{"compound": "intermediate in the gas-phase oxidative addition of SiH4 to PtCl2(CO) to give PtH(SiH3)Cl2(CO)", "system": "singlet spin state, old bonds retained alongside the new", "method": "ωB97X-D3(BJ)", "ΔS(298 K, 1 bar) relative to separated reactants [J/(mol K)]": -129.6, "Σq_Hirshfeld (atoms of reactant 1) [e]": -0.12}
{"compound": "gas-phase dissociative electron attachment e⁻ + Mo(NtBu)2Cl2 → Mo(NtBu)Cl2⁻ + NtBu", "method": "PBE0-D3(BJ)//ωB97X-D3(BJ)", "remark": "not checked against measurements; a ground state's spin is unsure", "thermochemical onset at 0 K [eV]": 2.93}
{"compound": "antiferrodistortive SrTiO3", "system": "aluminum-on-titanium substitution (Al_{Ti}), charge +1, spin 1, about C1 symmetry, nucleus: O with 1 Al at 1.87 Å, 1 Ti at 2.04 Å and 4 Sr at 2.76 to 2.81 Å, 2.58 Å from the atom with the most spin", "method": "hybrid DFT (HSE06)", "remark": "some of the distortion may be the host's own", "¹⁷O isotropic hyperfine coupling constant [MHz]": -15.0, "¹⁷O dipolar hyperfine coupling T (A∥ = a_iso + 2T) [MHz]": 9.29, "CQ(¹⁷O) [MHz]": -1.78, "asymmetry of the EFG tensor": 0.54, "spin-up minus spin-down electron count in the atom's Voronoi cell [electrons]": 0.216, "Ns↑ − Ns↓ in the atom's PAW sphere [electrons]": 0.005}
{"compound": "amorphous InGaZnO4 (cooled at 3 K/ps)", "system": "Ga atom (bonded to 4 O; 3.05 Å from the defect) at an O vacancy holding two H (charge 0; as two H on metals; the missing O was bonded to 1 In, 1 Ga and 1 Zn; nearest metals Zn at 2.1 Å, In at 2.1 Å, Zn at 2.7 Å, Ga at 3.0 Å and Ga at 3.1 Å)", "method": "LAK on r2SCAN geometries", "remark": "such values missed their lab check; a learned potential made the glass", "⁷¹Ga quadrupole coupling C_Q (eQV_zz/h) [MHz]": 12.4}
{"compound": "gas-phase reaction TeMeBr → TeMe + Br", "method": "ωB97M-V//PBE0-D3(BJ)", "remark": "spin-orbit coupling is treated only roughly", "bond-breaking enthalpy at 298 K [kJ mol⁻¹]": 200.8, "G(products) − G(reactants) at 298 K and 1 bar [kJ mol⁻¹]": 167, "G(products) − G(reactants) at 500 K and 1 bar [kJ mol⁻¹]": 144, "G(products) − G(reactants) at 700 K and 1 bar [kJ mol⁻¹]": 121}
{"compound": "amorphous In-Ga-Zn oxide (In:Ga:Zn = 2:1:1)", "system": "O atom (bonded to 2 In and 1 Ga; 3.40 Å from the defect) at an O vacancy (charge +2; the missing O was bonded to 2 In and 1 Zn; nearest metals In at 2.5 Å, In at 2.5 Å, Zn at 2.6 Å, Ga at 2.7 Å and Ga at 3.4 Å)", "method": "DFT (r2SCAN)", "remark": "such values missed their lab check; a learned potential made the glass", "oxygen-17 quadrupolar coupling C_Q [MHz]": 5.45, "asymmetry ηQ of the quadrupole coupling tensor": 0.34}
{"compound": "In-Ga-Zn oxide (amorphous, 3:1:2 metal atomic ratio)", "system": "O atom (bonded to 2 In and 1 Ga; 2.71 Å from the defect) at an O vacancy holding two H (charge 0; as two H on metals; the missing O was bonded to 2 In and 1 Ga; nearest metals In at 1.8 Å, Ga at 2.1 Å, In at 2.4 Å, Ga at 3.1 Å and Zn at 3.4 Å)", "method": "DFT (r2SCAN)", "remark": "such values missed their lab check; a learned potential made the glass; includes a lasting rearrangement of the glass", "oxygen-17 quadrupolar coupling C_Q [MHz]": 5.50, "asymmetry ηQ of the quadrupole coupling tensor": 0.25}
{"compound": "gaseous AlF3(thf)⁻", "system": "doublet, rearranged, anion of: trifluoro(tetrahydrofuran)aluminium", "method": "ωB97X-D3(BJ)", "shortest Al–F interatomic distance [angstrom]": 1.703, "Al-O internuclear distance [angstrom]": 1.752}